rhombohedral InCu3O2 (space group R-3m, No. 166), neutral O self-interstitial, 24-atom simulation cell, with respect to the elemental phases by DFT (PBEsol) → defect formation enthalpy ΔHf -1.19 eV